DFT results

[r2SCAN + one-dimensional multiphonon theory with HSE06 coupling] baddeleyite-type HfO2, B_{Hf} defect, overall spin moment 1 μB when the defect charge is 0, 0 μB when it is -1 (remark: it has rearranged away from the named sites; the host also self-traps holes; from an extrapolated curve; near or past the s-wave limit, so it only shows fast capture; such values missed their lab check badly, and real capture can be far faster): direct multiphonon capture cross-section at 300 K (hole capture at charge -1) = 3.8e-15 cm²
[HSE06 + one-dimensional multiphonon theory] beta-Si3N4, Zr_{Si} defect, overall spin moment 0 μB when the defect charge is 0, 1 μB when it is -1 (remark: such values missed their lab check badly, and real capture can be far faster): direct multiphonon capture cross-section at 300 K (electron capture at charge 0) = 4.2e-15 cm², direct multiphonon capture cross-section at 150 K (electron capture at charge 0) = 4.7e-15 cm², direct multiphonon capture cross-section at 450 K (electron capture at charge 0) = 4.5e-15 cm², direct multiphonon capture coefficient at 300 K (electron capture at charge 0) = 5.8e-08 cm³/s, activation energy of the capture cross-section near 300 K (electron capture at charge 0) = 0.00 eV
[DD-r2SCAN + one-dimensional multiphonon theory with HSE06 coupling] hexagonal GaN, Vac_{Ga}–Vac_{N}, overall spin moment 1 μB when the defect charge is +1, 0 μB when it is 0 (remark: from an extrapolated curve; depends on where the coupling is taken; such values missed their lab check badly, and real capture can be far faster): direct multiphonon capture cross-section at 300 K (hole capture at charge 0) = 3.8e-18 cm²
[r2SCAN + one-dimensional multiphonon theory with HSE06 coupling] diamond cubic Si, S_{Si}–Ni_{i}, net spin moment: 0 μB for charge 0, 1 μB for charge -1, metastable defect configuration for charge 0 (remark: it has rearranged away from the named sites; other routes probably dominate; such values missed their lab check badly, and real capture can be far faster): direct multiphonon capture cross-section at 300 K (electron capture at charge 0) = 1.9e-16 cm²
[DD-r2SCAN + one-dimensional multiphonon theory with HSE06 coupling] InGaZnO4 (P2/m, no. 10), Vac_{Ga}–Vac_{O}, cation-ordered structure, O site coordinated by 2 Ga + 2 Zn (mean distance 1.99 Å), total magnetic moment 1 μB for q = 0 and 0 μB for q = -1 (remark: such values missed their lab check badly, and real capture can be far faster): direct multiphonon capture cross-section at 300 K (electron capture at charge 0) = 7.8e-19 cm²
[r2SCAN + one-dimensional multiphonon theory with HSE06 coupling] 4H-SiC (P63mc), Ag on Si's site, on the hexagonal site of Si, net spin 3 μB at charge 0 and 2 μB at charge -1 (remark: the spin is unsure; other routes probably dominate; such values missed their lab check badly, and real capture can be far faster): direct multiphonon capture cross-section at 300 K (hole capture at charge -1) = 6.4e-21 cm²